Calculated properties

We ran r²SCAN on an In atom (bonded to 6 O; 3.17 Å from the defect) at interstitial H (charge -1; as H on metal; nearest metals Zn at 1.8 Å, In at 1.8 Å, In at 2.6 Å, In at 3.2 Å and Ga at 3.3 Å) in amorphous InGaZnO₄ (remark: not checked against measurements; a learned potential made the glass; usually not the lowest form at this charge; includes a lasting rearrangement of the glass; without the cell's charged background, about 0.2 eV higher per unit of positive charge; with the core hole its sign may differ) and found that its initial-state In 1s binding-energy shift (relative to its element's mean in the defect-free film) is -0.04 eV and its initial-state In 1s binding-energy shift (relative to the same atom without the defect) is 0.05 eV.